First-principles data

r2SCAN+rVV10 gives a 2-atom Fe cluster on bare GaN(10-10) (lowest flat-lying form) a minimum intra-cluster Fe-Fe bond length of 2.18 Å, a shortest bond length to surface N of 1.95 Å, a Σq_Bader over the cluster atoms of 0.68 e, a Σm_Hirshfeld over the cluster atoms (spin only) of 6.4 μ_B and an adhesion energy relative to the free cluster frozen in its supported geometry (positive = bound) of 4.56 eV. DFT (PBEsol) predicts that Fe_5/RuO2(110) (clean surface) (lowest in energy among the flat-lying isomers) (remark: the slab's magnetism may be an artefact) has a minimum intra-cluster Fe-Fe bond length of 2.30 Å, a shortest bond length to surface O of 1.84 Å, a Σq_Bader over the cluster atoms of 3.16 e, a Σm_Hirshfeld over the cluster atoms (spin only) of 15.0 μ_B and an adhesion energy relative to the free cluster frozen in its supported geometry (positive = bound) of 13.28 eV.